Calculated properties

rev-vdW-DF2 predicts that the dissociation of adsorbed SiH₃Cl into adsorbed SiH₂Cl and adsorbed H on the Si-terminated (011) surface of PtSi (b < a < c setting) precovered with 6.3 Cl per nm² (in-plane cell area 1.58 nm²) (remark: this method missed its lab check on clean surfaces' barriers; the surface itself rearranges) has a reverse activation energy relative to the separately adsorbed products of 0.73 eV.
r2SCAN+rVV10 gives a surface O atom (bonded to H and 3 La; 0.4 Å above the adsorbate-free surface's top heavy atom) beside reacted acetylacetone (enol) (split into C5H7O2 (on La) and H (on O)) on bare hexagonal La₂O₃(0001) surface (coverage = 0.83/nm2) (remark: other products may be lower) a length of the O–H bond of 0.96 Å, a shortest O–La bond of 2.47 Å and a longest O–La bond length of 2.62 Å.
DD-r2SCAN + one-dimensional multiphonon theory with HSE06 coupling predicts that O-site C in HfZrO₄ [Pc] (O site, CN = 2 Hf + 2 Zr, ⟨d⟩ = 2.19 Å, M = 0 μB (q = +2) and 1 μB (q = +1), metastable geometry for q = +1) (remark: it has rearranged away from the named sites; one charge is never the lowest (negative U); from an extrapolated curve; near or past the s-wave limit, so it only shows fast capture; such values missed their lab check badly, and real capture can be far faster) has a direct nonradiative multiphonon electron capture cross section at room temperature, initial charge state +2 of 4.9e-14 cm².
PBEsol on rescaled r2SCAN geometries predicts that a self-supporting film (orientation (101̄1), thickness 0.63 nm) of Re [P6₃/mmc] (6 atomic layers thick, both Re surface layers 0.35 Å above the subsurface layer as cut, current in the [12̄10] direction at 300 K) (remark: not checked against measurements) has a ballistic conductance normalised to width of 11.8 G₀/nm, an area-normalized ballistic conductance of 1.46 ×10¹⁵ S/m², a bulk-normalized ballistic conductance per area of 1.26 and a conductivity ratio σ/σ_bulk assuming equal, constant relaxation times of 1.04.
HSE06-D3(BJ)//r2SCAN+rVV10 predicts that the ligand transfer F* + In(CH3)3 → CH3* + InF(CH3)2, which hands CH3 to a top Sc atom (originally bonded to 5 F) on ScF3(100) at its fivefold site (1.62 nm² cell) (remark: not checked against measurements; the product has a lower form) has a reaction energy from the separated reactants to the separated products of 1.95 eV.
ωB97M-V/C-PCM//B3LYP-D4 predicts that HF₂⁻-induced splitting of Hf(OH)F₂-OHf(OH)₃ (HfO₂ model cluster) at its Hf–O bond under aqueous conditions (with 3 extra explicit water molecules and 1 M etchant, route where the new group first attaches to the metal) (remark: this method missed its lab check; the metal has fewer neighbors than in many solids, so may react far more easily than its film; the metal may hold too few waters; ωB97M-V's barriers on metals are below measured ones; forms with a further bridge, which can be much lower, were left out) has a Gibbs energy of activation at 25 °C taken as the largest increase from the reactants or any preceding minimum of 59.5 kJ/mol and a common logarithm of the transition-state theory (TST) rate per bond per second in 1 molar etchant at 25 °C of 2.4.
PBEsol on rescaled r2SCAN geometries predicts that the Ru_Al + N_i defect complex in Al [Fm3̄m] (supercell with 108 lattice sites) (remark: not checked against measurements; may not be converged with the k-mesh; only an order of magnitude, with no vibrational entropy) has a base-10 logarithm of the mass-action constant for pair formation at 100 °C (dilute solution, concentrations per host atom) of 1.5 and a base-10 logarithm of the mass-action constant for pair formation at 400 °C (dilute solution, concentrations per host atom) of 1.3.
DFT-HSE06 predicts that V_O with 2 N substituting for 2 adjacent O, near the amorphous SiO₂/amorphous InGaZnO₄ interface (in the amorphous InGaZnO₄, 3.3 Å away from interface 1) (remark: one site in one model) has an integrated spin density in charge state +1 of 1 μB and a Hirshfeld spin moment of the N atom carrying the most spin, charge state +1 of 0.73 μB.
DFT-r2SCAN gives an O atom (neighbours Zn at 2.03 Å (which has 4 O), In at 2.17 Å (5 O), In at 2.18 Å (5 O), In at 2.31 Å (5 O)) in amorphous In-Zn oxide (In:Zn = 2:1) (defect-free, quenched sample 4) (remark: not checked against measurements; a learned potential made the glass) an initial-state chemical shift of the O 1s binding energy from its mean in the defect-free film of 0.60 eV.
r2SCAN-D4/SMD//B3LYP-D4 predicts that aq. HO₂⁻ oxidation of Si(SiH₃)(OH)₂-SiH₃ (Si-Si bond, Si cluster model) (1 M etchant, +2 explicit H2O, multi-step oxidation) (remark: this method missed its lab check) has a Gibbs energy of activation at 25 °C taken as the largest increase from the reactants or any preceding minimum of 26.5 kJ/mol and a common logarithm of the transition-state theory (TST) rate per bond per second in 1 molar etchant at 25 °C of 8.2.
PBEsol ΔSCF on r2SCAN+rVV10 geometries gives a surface Hf atom (bonded to 4 O, 2 F and H, and to C of the adsorbate; 1.0 Å below the adsorbate-free surface's top heavy atom) beside intact adsorbed ZnEt2 on fluorinated monoclinic HfO2(001), with 7.6 bridging F per nm² (coverage 0.95 per nm²) (remark: its lab check passed, but had no case like this; one of several forms of this termination; the surface is metastable, as it has a lower form; its calibration, in a metal, may not carry over; less sure for a transition metal in a compound) a Hf 4f7/2 core ionization energy (relative to the vacuum level of the surface with no adsorbate, calibrated using one experimental peak) of 22.31 eV.
DFT-HSE06 predicts that N on O's site with added H near the interface of amorphous HfO2 on amorphous In2O3 (2.3 Å into the amorphous In2O3 from interface 1) (remark: one site in one model; shallow levels aren't counted; the passivant doesn't stay bonded at the defect; includes a wider rearrangement of the stack; a more oxidized form may be more stable; its depth differs with its charge) has a stable charge state at the VBM of amorphous In₂O₃ of 6 e and a thermodynamically stable charge state for EF at the a-In₂O₃ CBM of 0.00 e.
ωB97M-V/SMD//B3LYP-D4 gives the third transition state in the aqueous cleavage of the Si-N bond of Si(NHSiH3)(OH)2-NHSiH3 (a cluster model of silicon nitride) by F⁻ with NH4⁺ (3 further explicit waters, etchant at 1 mol/L, its parts already together, associative path; at this point: Si-N breaks) a Wiberg bond order between the central Si and the leaving N of 0.20, an IAO atomic charge at the Si centre of 1.88 e and an IAO-derived partial atomic charge on the N being displaced of -0.98 e.
r2SCAN+rVV10 gives the reaction Si3H8(g) → SiH(SiH3)2* + H* (dissociative adsorption; SiH(SiH3)2 goes to the Sn atom and H to the Ge atom) at the two atoms of one dimer (bare Ge and bare Sn) on 2×1 reconstruction of the clean Ge(001) surface (A = 2.56 nm² per surface cell) (remark: the saddle covers only part of the step) a d(Si–Sn) at the TS (bond formed) of 3.34 Å, a d(H–Ge) at the TS (bond formed) of 1.61 Å, a TS bond length of the Si–H bond that is cleaved of 1.99 Å and a lower-bound estimate of the transition structure's imaginary frequency of 245 cm-1.
DFT-HSE06 predicts that Au on Ga's site in zinc-blende GaAs [F-43m] (charge 0, spin 1, about C3v symmetry, nucleus: As with 4 Ga at 2.45 Å, 6.26 Å from the atom with the most spin, mean of 3 alike) (remark: the ground state is unsure; sensitive to the k-mesh; the isotropic part lacks core polarization; in a test radical the isotropic part was over 25% off the all-electron value) has a ⁷⁵As isotropic hfcc of 6.06 MHz and a ⁷⁵As anisotropic HFCC (A∥ − A_iso)/2 of 4.33 MHz.
DFT-HSE06 predicts that a Ca–P defect pair (Ca_Ga–P_N) in hexagonal GaN (charge 0, spin 1/2, about C3v symmetry, nucleus: Ga with 4 N at 1.96 to 1.97 Å, 3.06 Å from the atom with the most spin) has a nuclear quadrupole coupling constant (NQCC) of gallium-69 of 1.12 MHz, a quadrupole asymmetry parameter of 0.00, a Voronoi spin population of the atom of 0.001 electrons, a PAW-sphere s spin population of the atom of -0.001 electrons and a p-projected spin magnetization within the atom's PAW sphere of -0.004 electrons.
PBEsol on rescaled r2SCAN geometries gives the B interstitial in VSi₂ [P6₂22] (lowest-energy site, B coordinated by 4 Si and 4 V, B from B₂H₆ with H₂ as by-product) (remark: not checked against measurements) an energy of solution ΔE_sol (ZPE not included) of 1.39 eV and a solution energy E_sol with r²SCAN ZPE of 1.08 eV.
RPBE predicts that Cu replacing Ni at the coincidence-site interface joining the (110) face of NiAl to the N-terminated (0001̄) face of wurtzite AlN (solute coverage 1 atom per 0.93 nm², 8:11 coincidence cell, 12.4° rotation, AlN strained 3.7% and -2.7%) (remark: the same calculation in r2SCAN missed its lab check; an idealized interface, with no sites tried inside the AlN; the conductor would break within itself first) has a Rice-Wang strengthening energy per solute atom (positive = strengthening, negative = embrittling), solute remaining on the NiAl surface of -0.06 eV.
PBEsol ΔSCF on r2SCAN+rVV10 geometries predicts that a Ti atom (bonded to 4 O, and to 2 Si of the surface) of intact adsorbed Ti(OiPr)4 on bare C54-TiSi2(001) (coverage 0.64 per nm²) (remark: not checked against measurements; the thin slab distorts; the surface is metastable, as it has a lower form; less sure for a transition metal in a compound) has a core-level Ti 2p3/2 binding-energy shift (relative to Ti bonded to 4 O in gaseous Ti(OiPr)4, after adding the adsorbate-free surface's work function) of -2.91 eV.
DFT-HSE06 gives a C atom (bonded to 1 C at 1.31 Å and 2 Si at 1.83 Å; bonded to the added C; 6.0 Å into the 4H-SiC from the interface at the Si face (0001) of 4H-SiC) at interstitial C (charge +1; spin moment 1 μB; 6.8 Å into the 4H-SiC from the interface at the Si face (0001) of 4H-SiC) in a stack of SiO₂ on polar 4H-SiC surfaces (remark: one small model of the interface) a ground-state intrinsic atomic orbital (IAO) charge on the carbon atom of -0.47 e.
DFT-r2SCAN predicts that a N–Si defect pair (N_O–Si_Y) in cubic Y₂O₃ [Ia3̄] (charge -2, on the Y site with 6 O at 2.25 to 2.33 Å, atom: N with 1 Si at 1.72 Å and 3 Y at 2.33 to 2.40 Å, part of the defect) has a ground-state partial charge on nitrogen from Bader analysis of -2.07 e.
r2SCAN-D4//ωB97X-D3(BJ) predicts that the gas-phase dissociative electron attachment e⁻ + GaCl2(hfac) → GaCl(hfac) + Cl⁻ (hfac: hexafluoroacetylacetonato) (remark: not checked against measurements) has a minimum energy thermochemically required for the reaction at 0 K of 0.76 eV.
DFT-HSE06 predicts that a S–S defect pair (S_Si–S_Si) in c-Si (charge +1, spin 1/2, about D3d symmetry, nucleus: Si with 4 Si at 2.35 to 2.37 Å, 5.91 Å from the atom with the most spin, mean of 12 alike) (remark: probably depends on the cell's size; sensitive to the k-mesh) has a Voronoi spin population of the atom of 0.006 electrons, a PAW-sphere s spin population of the atom of 0.001 electrons and a p-projected spin magnetization within the atom's PAW sphere of 0.001 electrons.
binary-encounter-Bethe (BEB) theory on G0W0 levels//ωB97X-D3(BJ) predicts that gaseous SI2 (name: sulfur diiodide) (remark: not checked against measurements) has an E(σ_max) for electron-impact ionization of 54 eV.